{"formula": "MgIn₂HfO₆", "sg": "#164", "case": "+1.5% uniaxial strain along [11-20]", "xc": "optB88-vdW", "calculated band gap [eV]": 1.56}
{"formula": "TiW₂Ge₃Si₃", "sg": "#8", "xc": "PET-OMAD-S (machine-learned potential)", "formation energy [eV per atom]": -0.30}